Calculated properties

Rb2LiDyBr6 (Fm-3m), hole-type charge carriers; r²SCAN + spin-orbit coupling; (S²σ/τ)_max at T = 300 K 19 ×10¹⁰ W/(m K² s); (S²σ/τ)_max at T = 600 K 36 ×10¹⁰ W/(m K² s); (S²σ/τ)_max at T = 900 K 43 ×10¹⁰ W/(m K² s)